Computed values

MgCl6 (P-1) was studied in DFT (r2SCAN), where its calculated VBM–CBM gap equals 2.6 eV.

KSi2O3N (P6322) was studied in DFT (r2SCAN), where its calculated VBM–CBM gap equals 4.6 eV.